DFT results

Q: What does r²SCAN+rVV10 with HSE06 band edges give for a chromium (110) coating on zirconium silicate (100)?
A: The n-type barrier height is 1.79 eV.

Q: What does r²SCAN+rVV10 with HSE06 band edges give for cobalt monosilicide (111) (P2₁3) on molybdenum disulfide (0001) (P6₃/mmc) (remark: this method failed a lab check: a barrier's change between two metals on one substrate)?
A: The n-type barrier height is 0.674 eV and the p-type barrier height is 0.772 eV.

Q: What does r²SCAN+rVV10 with HSE06 band edges give for niobium (110) (Im3̄m) on calcium carbonate (0001) (R3̄c) (remark: this method failed a lab check: a barrier's change between two metals on one substrate)?
A: The n-type barrier height is 2.38 eV and the p-type barrier height is 4.75 eV.

Q: What does r²SCAN+rVV10 with HSE06 band edges give for Bi₃Se₄ (0001) (R3̄m) on boron nitride (110) (F4̄3m) (remark: this method failed a lab check: a barrier's change between two metals on one substrate)?
A: The n-type barrier height is 2.30 eV and the p-type barrier height is 3.50 eV.

Q: What does r²SCAN+rVV10 with HSE06 band edges give for nickel monosilicide (111) (Pnma) on barium fluoride (111) (Fm3̄m) (remark: this method failed a lab check: a barrier's change between two metals on one substrate)?
A: The n-type barrier height is 3.35 eV and the p-type barrier height is 5.48 eV.

Task: estimate the r²SCAN+rVV10 with HSE06 band edges result for HfRu (110) (Pm3̄m) on yttrium orthovanadate (100) (I4₁/amd) (remark: this method failed a lab check: a barrier's change between two metals on one substrate).
Answer: n-type barrier height 0.350 eV and p-type barrier height 4.10 eV

Task: estimate the r²SCAN+rVV10 with HSE06 band edges result for cobalt monogermanide (001) (C2/m) on InGaSb₂ (112) (P4̄m2) [zincblende (110)] (remark: this method failed a lab check: a barrier's change between two metals on one substrate).
Answer: n-type barrier height 0.317 eV and p-type barrier height -0.204 eV

Task: estimate the r²SCAN+rVV10 with HSE06 band edges result for AuSn (101̄1) (P6₃/mmc) on calcium peroxide (001) (I4/mmm) (remark: this method failed a lab check: a barrier's change between two metals on one substrate).
Answer: n-type barrier height 2.57 eV and p-type barrier height 2.54 eV

Task: estimate the r²SCAN+rVV10 with HSE06 band edges result for pentatitanium trisilicide (101̄0) (P6₃/mcm) on LaSb₅O₁₂ (101̄4) (R3̄m) (remark: this method failed a lab check: a barrier's change between two metals on one substrate).
Answer: n-type barrier height 0.976 eV and p-type barrier height 3.73 eV

Task: estimate the r²SCAN+rVV10 with HSE06 band edges result for P63/mmc Mg(10-10) on Pbca HfO2(010) (remark: this method failed a lab check: a barrier's change between two metals on one substrate).
Answer: n-type barrier height 0.657 eV and p-type barrier height 5.35 eV

Q: What does r²SCAN+rVV10 with HSE06 band edges give for silver (111) (Fm3̄m) on disilicon dinitride oxide (010) (Cmc2₁) (remark: this method failed a lab check: a barrier's change between two metals on one substrate)?
A: The n-type barrier height is 4.31 eV and the p-type barrier height is 2.34 eV.

Task: estimate the r²SCAN+rVV10 with HSE06 band edges result for niobium nitride (100) (Fm3̄m) on AlGaN₂ (010) (Pmc2₁) [wurtzite (10-10)] (remark: this method failed a lab check: a barrier's change between two metals on one substrate).
Answer: n-type barrier height 2.01 eV and p-type barrier height 2.38 eV